[r2SCAN ΔSCF on r2SCAN+rVV10 geometries] clean (0001)-oriented α-Al₂O₃ surface, surface Al atom (bonded to 5 O; 0.6 Å below the adsorbate-free surface's top heavy atom) beside reacted ZnMe2 (split into CH3Zn (on O) and CH3 (on Al)), coverage 0.73 per nm² (remark: its lab check passed, but had no case like this; other products may be lower): Al 2p3/2 binding energy shift relative to the substrate peak = -0.20 eV, Al 2p3/2 CLS in the initial-state approximation, relative to the substrate peak = -0.39 eV, core-hole screening contribution to the Al 2p3/2 BE shift relative to the substrate signal = 0.19 eV